Simulation summary

MoW3Se6Te2, 2D form, uniaxially strained in-plane by -1%, normal to a shortest lattice vector by r²SCAN (remark: doubtful) -> ionization potential 4.91 eV
Ga4Te2SeS, 2D form, ε = +2% along the shortest lattice translation, zero transverse strain by LDA -> ionization potential 5.59 eV
Bi2Te3, sheet, +0.5% biaxial strain in its plane by GGA-PBE -> ionization potential 5.46 eV
HfZrS2Se2, 2D form, in-plane ε_xx = ε_yy = +2% by GGA-PBEsol -> ionization potential 6.04 eV